Task: estimate the ωB97M-V//r2SCAN+rVV10 result for the ligand transfer F* + GeCl4 → Cl* + GeFCl3, which hands Cl to a top Al atom (originally bonded to 3 O and 3 F) on fluorinated α-Al2O3(0001), with 15.3 F per nm² (1.37 nm² cell) (remark: not checked against measurements).
Answer: adsorption energy of the reactant in the initial state, negative when bound -0.33 eV and reaction energy from the separated reactants to the separated products, in the surface's lowest form found 1.17 eV

Q: What does HSE06-D3(BJ)//r2SCAN+rVV10 give for the reaction O-H* + MoCl5 → O-MoCl4* + HCl at a full inhibitor layer of bis(dimethylamino)dimethylsilane (bound by SiMe2(NMe2)2 + H* → SiC4H12N* + C2H7N; 1.7 per nm²) on amorphous HfO2 with 6.7 OH per nm² (1.19 nm² cell) (remark: not checked against measurements; from a constrained structure, not a true saddle; its electronic state is in doubt; one patch of a glass that a learned potential made)?
A: The transition-state level, with the zero of energy at the separated reactants is -0.56 eV, the E<sub>a</sub> from the adsorbed state is 0.33 eV and the ΔE<sub>TS</sub> = E<sub>TS</sub>(with inhibitor) − E<sub>TS</sub>(without inhibitor), best site on each surface is 1.80 eV.

Q: What does transition-state theory on optB88-vdW//r2SCAN+rVV10 (no better than guessing on published processes) give for the initial uptake of HfCl4 after the inhibitor bis(dimethylamino)dimethylsilane (100 Pa; a layer with a one-molecule gap in each cell wherever it stays, which leaves SiOCH with none) on pristine Cu(111) against a methylated amorphous SiO<sub>2</sub> model of SiOCH bearing 2.8 Si-CH<sub>3</sub> and 1.4 OH groups per nm² (precursor partial pressure 10 Pa) (remark: r2SCAN+rVV10 missed its lab check on sticking probabilities; first steps on ideal surfaces, not a film's selectivity; one patch of a glass that a learned potential made; the limits are for a further step that takes 1 s or no time; the slab may have a lower form; this approach missed its lab check on selectivity)?
A: The lower bound on log10(r<sub>uptake</sub> on Cu(111) / r<sub>uptake</sub> on SiOCH) at 150 °C is -8.0, the lower bound on log10(r<sub>uptake</sub> on Cu(111) / r<sub>uptake</sub> on SiOCH) at 250 °C is -9.0, the lower bound on log10(r<sub>uptake</sub> on Cu(111) / r<sub>uptake</sub> on SiOCH) at 350 °C is -9.5, the upper end of the range of log10(rate on Cu(111) / rate on SiOCH) for uptake at 150 °C is 0.1, the upper end of the range of log10(rate on Cu(111) / rate on SiOCH) for uptake at 250 °C is 0.5 and the upper end of the range of log10(rate on Cu(111) / rate on SiOCH) for uptake at 350 °C is 1.0.

Task: estimate the optB88-vdW//r2SCAN+rVV10 result for SiH2I2 adsorbed on a full inhibitor layer of (dimethylamino)trimethylsilane (bound by SiMe3(NMe2) → SiC5H14N* + ½ H2; 2.0 per nm²), less one molecule per cell, on clean tungsten (110) surface (1.48 nm² of surface per supercell) (remark: not checked against measurements).
Answer: molecular ΔE<sub>ads</sub> (negative for binding) -3.12 eV

Task: estimate the HSE06 on r2SCAN+rVV10 geometries result for wurtzite Al<sub>0.75</sub>Sc<sub>0.25</sub>N doped with 8.33% Ga on the cation sites ((0001) thin film under 0% biaxial strain, one quasirandom Al<sub>32</sub>Sc<sub>12</sub>Ga<sub>4</sub>N<sub>48</sub> supercell) (remark: this method missed its lab check).
Answer: theoretical VBM–CBM gap (counting any defect levels) 4.8 eV

Task: estimate the r2SCAN ΔSCF on HSE06 geometries result for a Ge atom (bonded to 4 Ge at 2.39 to 2.43 Å; 2.0 Å into the Ge from the interface) in a stack of GeO<sub>2</sub>/Ge(111) stack (remark: atoms' shifts narrowly missed their lab check; one small model of the interface).
Answer: germanium 2p binding energy minus its average over the interior of the Ge layer -0.27 eV

Q: What does r2SCAN+rVV10 give for the reaction N-TaCl4* + NH3 → N-TaCl3(NH2)* + HCl (co-reactant's ligand exchange; following N-H* + TaCl5 → N-TaCl4* + HCl; the grafted Ta is bonded to one N of the surface; one surface proton has also moved) on NH<sub>2</sub>/NH-terminated β-Si<sub>3</sub>N<sub>4</sub>(0001) (6.0 NH<sub>2</sub> nm⁻², 6.0 NH nm⁻²) (slab model with a 1.50 nm² lateral cell) (remark: not checked against measurements; other bonds change too)?
A: The ΔE<sub>rxn</sub> from the separated reactants to the separated products is 0.94 eV, the energy of the adsorbed products relative to the separated reactants, before desorption is 0.03 eV and the ΔE<sub>des</sub> of the gaseous product is 0.91 eV.

Q: What does DFT (PBEsol) give for the band of the scissor of NH2 bonded to Si (4 modes per cell) at the reacting site before the step N-H* + MoO2Cl2 → N-MoO2Cl* + HCl on Si(100)-(2×1), with one NH2 and one H on each dimer, and every NH2 on the same side of the row (1.2 nm² cell) (remark: not checked against measurements)?
A: The IR intensity per cell with the field normal to the surface is 41 km/mol.

Task: estimate the r2SCAN+rVV10 result for the etch step (*O)3ZrF + HCl(g) → (*O)2ZrClF···*OH (HCl adding across the Zr-O back bond; Zr in place of the reacting Si atom) on (101) surface of α-cristobalite SiO<sub>2</sub> with a single-silanol density of 4.9 nm⁻² (simulation box with 1.63 nm² in-plane area).
Answer: Zr–Cl distance of the newly created bond at the product geometry 2.47 Å and O–H distance of the newly created bond at the product geometry 0.98 Å

Task: estimate the DFT-LDA result for polar orthorhombic (Pca21) ZrO2 with V on 12.5% of the cation sites and compensating vacancies on 3.12% of the cation sites (stress-free, one quasi-random Zr27V4O64 cell, single domain, axis 1 the long one and 3 along the polarization as counted from fluorite) (remark: not checked against measurements).
Answer: elastic constant C<sub>44</sub> 65 GPa, elastic constant C<sub>55</sub> 50 GPa and elastic constant C<sub>66</sub> 87 GPa

Task: estimate the RPBE ΔSCF on r2SCAN+rVV10 geometries result for a C atom (bonded to 3 H and Ga, and to Ti of the surface; one of 2 alike) of intact adsorbed GaMe3 on clean (001)-oriented C54 TiSi<sub>2</sub> surface (surface coverage 0.64 nm⁻²) (remark: not checked against measurements; the thin slab distorts; the surface is metastable, as it has a lower form; at best metastable, as a reacted form is lower).
Answer: chemical shift ΔE<sub>b</sub> of the C 1s core level, vacuum-referenced by adding the adsorbate-free surface's work function, relative to C bound to 3 H and Ga in an isolated Ga(CH3)3 molecule -1.89 eV

Q: What does transition-state theory on HSE06-D3(BJ)//r2SCAN+rVV10 give for the reaction HfCp(OMe)3 → Hf(C5H5)(OMe)2* + OMe* (HfCp(OMe)3 = (cyclopentadienyl)trimethoxohafnium) on amorphous TiO<sub>2</sub> with 4.1×10¹⁴ OH/cm² (in-plane cell area 1.46 nm², pressure of the gas 10 Pa) (remark: r2SCAN+rVV10 missed its lab check on sticking probabilities; one patch of a glass that a learned potential made; the product can fall back, so it assumes a further step that takes 1 s; the saddle may be that of another motion; with estimated vibrations)?
A: The log10 of the net rate per site in s⁻¹ at 150 °C, ignoring competing reactions is -4.7, the log10 of the net rate per site in s⁻¹ at 250 °C, ignoring competing reactions is -3.8, the log10 of the net rate per site in s⁻¹ at 350 °C, ignoring competing reactions is -5.7 and the log10 of the net rate per site in s⁻¹ at 450 °C, ignoring competing reactions is -7.5.

Task: estimate the r2SCAN+rVV10//rev-vdW-DF2 result for Al(C<sub>2</sub>H<sub>5</sub>)(acac)* decomposition to Al(C<sub>2</sub>H<sub>5</sub>)* and acac* over Al/Co-terminated CoAl(110) (acac: acetylacetonate) (remark: this method puts whole depositions too far uphill; the program warned about an electronic state; the slab's lower magnetic state isn't used).
Answer: ΔE<sub>rxn</sub> (species adsorbed separately) 0.40 eV

Q: What does transition-state theory on optB88-vdW//r2SCAN+rVV10 give for trichloro(cyclopentadienyl)hafnium adsorbed on a full inhibitor layer of acetylacetone (enol) (bound by Hacac → C5H7O2* + ½ H2; 2.7 per nm²), less one molecule per cell, on clean copper (111) surface (1.48 nm² of surface per supercell) (remark: not checked against measurements; the inhibitors move aside, over an unknown barrier; with estimated vibrations)?
A: The molecular desorption activation energy from the local Arrhenius slope at 250 °C is 0.81 eV, the log10 of the molecular desorption rate constant in s⁻¹ at 150 °C is 8.5, the log10 of the molecular desorption rate constant in s⁻¹ at 250 °C is 10.4 and the log10 of the molecular desorption rate constant in s⁻¹ at 350 °C is 11.6.

Task: estimate the RPBE//rev-vdW-DF2 result for *Mo(C<sub>2</sub>H<sub>5</sub>)Br<sub>3</sub> + *H → *MoBr<sub>3</sub> + *C<sub>2</sub>H<sub>6</sub> on Mo(110) (remark: a reactant or product has no intact minimum; further bonds break past the saddle).
Answer: E<sub>TS</sub> − E<sub>IS</sub>, with the reactants adsorbed separately as the initial state 0.88 eV

Task: estimate the HSE06 on r2SCAN geometries result for a Ga atom (neighbours O at 1.80, 1.84, 1.86 and 1.87 Å; nearest metal Zn at 2.92 Å; 2.35 Å from the defect) at interstitial H (charge +1; as a hydroxyl; nearest metals Ga at 2.3 Å, Zn at 2.7 Å, In at 2.7 Å, Ga at 2.9 Å and In at 2.9 Å) in In-Ga-Zn oxide (amorphous, 1:3:2 metal atomic ratio) (remark: such values missed their lab check; a learned potential made the glass).
Answer: C_Q (e²qQ/h) of ⁷¹Ga -17.7 MHz and asymmetry parameter η of the electric field gradient tensor 0.31

Q: What does r2SCAN+rVV10 give for an unsupported (-111) nanosheet comprising 6 cationic layers of m-Hf<sub>0.5</sub>Zr<sub>0.5</sub>O<sub>2</sub> (P21/c) (Hf and Zr in alternate planes, bare, doped with 1 Ti for Hf per 44 Å² cell, dopants in the middle layers) (remark: not checked against measurements)?
A: The ΔE<sub>sol</sub> (host + rutile TiO<sub>2</sub> → doped host + monoclinic HfO<sub>2</sub>) is 0.341 eV per Ti and the abs. change in face-to-face E<sub>vac</sub> offset (doped vs. undoped) is 0.10 eV.

Task: estimate the DD-r2SCAN result for the Zn<sub>i</sub> defect in zinc-blende Si<sub>0.5</sub>Ge<sub>0.5</sub> (ordered alloy, total magnetic moment 1 μB for q = +1 and 0 μB for q = 0) (remark: such values missed their lab check).
Answer: vertical emission energy for radiative capture of an electron by the defect in charge state +1 0.60 eV, vertical electron photoionization energy of the defect in charge state 0 0.64 eV, vertical optical emission energy, defect to valence band, charge 0 before capture 0.46 eV and Franck-Condon photoionization energy for hole release from charge +1 0.50 eV

Q: What does DFT (PBEsol) give for rutile TiO2 ((111) film strained 25% of the way to the lattice of RuO2, space group Imma) (remark: not checked against measurements)?
A: The strain energy with respect to the stress-free structure is 1.6 meV per formula unit, the mean in-plane stress σ<sub>∥</sub> (tension positive) is -1.1 GPa, the in-plane lattice-mismatch strain via basal parameter a (negative if compressive) is -0.69 % and the in-plane epitaxial strain applied through c (positive for tension) is 1.31 %.

Task: estimate the r2SCAN meta-GGA result for the C<sub>B</sub> defect in zinc-blende boron nitride (most stable geometry for each charge state) (remark: not checked against measurements).
Answer: relaxation volume in charge state +1 with the Fermi level at the valence band maximum -1.1 Å³, relaxation volume in charge state +1 with the Fermi level at the conduction band minimum -0.6 Å³, formation energy shift per percent of tensile biaxial (001) strain, q = +1, at E<sub>F</sub> = E<sub>V</sub> 43 meV/% and strain sensitivity of the charged-state formation energy at the VBM, q = +1, uniaxial tensile stress along [110], signed per unit tensile strain 22 meV/%

Task: estimate the r2SCAN+rVV10 result for the reaction Ga-O + H2O → Ga-OH + H-O of one molecule with one Ga-O bond in amorphous Ga<sub>2</sub>O<sub>3</sub> network (single reaction site picked for a low TS: breaking bond 1.89 Å, first shell of attacked Ga 5 O, first shell of leaving O 3 Ga, angles to the bond at leaving atom 103° and 118°) (remark: this method missed its lab check on reaction energies; a learned potential made the glass; other bonds change too; the search is unsure in glasses with a metal).
Answer: Gibbs free energy of reaction at 25 °C with each gas at 1 bar -0.14 eV, Gibbs free energy of reaction at 400 °C with each gas at 1 bar 0.52 eV and Gibbs free energy of reaction at 900 °C with each gas at 1 bar 1.37 eV

Q: What does PBE0-D3(BJ) on r2SCAN+rVV10 geometries give for one He atom in amorphous HfSiO<sub>4</sub> network (remark: not checked against measurements; a learned potential made the glass)?
A: The solution energy E<sub>sol</sub> at the lowest-energy site (gas-phase reference, negative = bound, median over 5 simulation cells) is -0.06 eV.

Task: estimate the rev-vdW-DF2 result for the elementary step Ru(CH<sub>3</sub>)Cl(CO)<sub>3</sub>* + * → RuCl(CO)<sub>3</sub>* + CH<sub>3</sub>* on Ru(0001) (remark: this method puts whole depositions too far uphill).
Answer: ΔE<sub>rxn</sub> (species adsorbed separately) -0.84 eV

Q: What does HSE06 ΔSCF on r2SCAN+rVV10 geometries give for a surface Al atom (bonded to F and 3 N; 1.7 Å below the adsorbate-free surface's top heavy atom; one of 3 alike) beside reacted AlCl3 (split into AlCl2 (on Al and F) and Cl (on Al)) on AlN(0001), with three F for every four top Al atoms (coverage 1.00 per nm²) (remark: its lab check passed, but had no case like this; the slab has an unscreened polarization field; the slab's own field lowers the top's lines by roughly 0.55 eV against the substrate's; other products may be lower)?
A: The XPS chemical shift of Al 2p3/2 from the substrate component is -0.36 eV.

Task: estimate the r2SCAN meta-GGA result for Sn<sub>3</sub>ZnZr<sub>5</sub> (P6<sub>3</sub>/mcm) (r2SCAN lattice parameters and atomic positions).
Answer: ρ₀λ product along a (constant mean free path approximation) 39.9 ×10⁻¹⁶ Ω m², ρλ along the c axis at constant λ 11.2 ×10⁻¹⁶ Ω m² and ρ<sub>0λ</sub> from the directionally averaged conductivity in the constant-mean-free-path approximation 21.6 ×10⁻¹⁶ Ω m²

Q: What does optB88-vdW//rev-vdW-DF2 give for the elementary step SiH<sub>2</sub>I* + * → SiHI* + H* on Mo<sub>3</sub>Si(110) with Si termination (remark: not checked against measurements)?
A: The ΔE<sub>rxn</sub> (species adsorbed separately) is 0.11 eV.

Q: What does LAK with a full core hole on r2SCAN geometries give for an O atom (neighbours Ga at 1.83 Å (which has 4 O), Ga at 1.89 Å (4 O), In at 2.16 Å (6 O)) in amorphous InGaZnO4 (defect-free, quenched sample 5, 1 eV broadening, energy scale calibrated to ZnO's measured peak) (remark: not checked against measurements; a learned potential made the glass)?
A: The X-ray absorption cross-section σ at O K-edge peak 1 of 3 is 0.98 Mb, the O K-edge XAS peak cross-section (peak 2 of 3) is 0.96 Mb and the O K-edge XANES peak cross-section (peak 3 of 3) is 0.81 Mb.

Q: What does r2SCAN+rVV10 give for a 6-atom Ta cluster on bare θ-TaN(0001), ending in Ta (most stable cluster geometry obtained, surface reaction not included) (remark: this method missed its lab check; a larger cell may hold a lower, longer shape; the program warned about an electronic state; the slab's magnetism may be an artefact)?
A: The energy gain per atom on clustering of isolated adatoms (positive if clustering is favourable) is 0.66 eV, the energy required to detach a single atom from the cluster onto the bare surface as an isolated adatom is 1.02 eV, the ΔE per atom relative to bulk metal is 0.60 eV, the E<sub>b</sub> = (E<sub>slab</sub> + n E<sub>atom</sub> − E<sub>cluster</sub>/slab)/n is 7.70 eV, the dissociation energy into adsorbed 4-atom and 2-atom clusters is 1.13 eV and the dissociation energy into adsorbed 3-atom and 3-atom clusters is 1.32 eV.

Task: estimate the RPBE//rev-vdW-DF2 result for SiCl<sub>3</sub>I* -> SiCl<sub>3</sub>* + I* on RhSi(011) with the MnP structure, Si-terminated, in the b < a < c setting (remark: only an estimate, as no saddle converged; the reactant is unbound in this method, so this means little).
Answer: reaction barrier measured from the adsorbed reactant 0.44 eV

Q: What does optB88-vdW//rev-vdW-DF2 give for the reaction Rh(acac)3(g) + Al(CH3CH(CH2)CH3)3(g) → RhAl(s) + 3 CH2CCH2(g) + 6 C2H4(g) + 6 CO(g) + 6 H2(g) (acac: acetylacetonate) (remark: this method missed its lab check, putting depositions too far uphill)?
A: The ΔE<sub>rxn</sub> (electronic) is 17.76 eV, the reaction free energy at 200 °C with each gas at 1 bar is 1.65 eV, the reaction free energy at 300 °C with each gas at 1 bar is -1.20 eV and the reaction free energy at 400 °C with each gas at 1 bar is -4.04 eV.

Task: estimate the HSE06 on r2SCAN geometries result for an O atom (bonded to 3 In and 1 Zn; 3.35 Å from the defect) at an O vacancy holding one H (charge +1; as H on metal; the missing O was bonded to 2 In and 1 Ga; nearest metals In at 2.1 Å, In at 2.1 Å, Ga at 2.8 Å, Zn at 3.7 Å and Ga at 3.9 Å) in In-Ga-Zn oxide (amorphous, 2:1:1 metal atomic ratio) (remark: such values missed their lab check; a learned potential made the glass; includes a lasting rearrangement of the glass; the sign means little, as η is near 1).
Answer: ¹⁷O QCC (C_Q) 1.65 MHz

Task: estimate the DFT-LDA result for the 16-formula-unit anatase TiO<sub>2</sub> cell containing 2 Er_Ti and 1 oxygen vacancy (V_O) (lowest arrangement found, stress-free, space group Pm, the ideal anatase cell's axes a ≤ b, single domain at 0 K and fixed strain) (remark: the same calculation in r2SCAN+rVV10 missed its lab check; the anatase cell is probably only metastable; a very soft mode makes the permittivity uncertain along one axis; functionals disagree on whether it's polar; the cell is polar, so this may be a frozen ferroelectric's response).
Answer: mean static dielectric constant ε<sub>0</sub> 71.2, static k-value in the a direction 139, static ε<sub>r</sub> along b 52.2 and c-axis static dielectric constant 22.5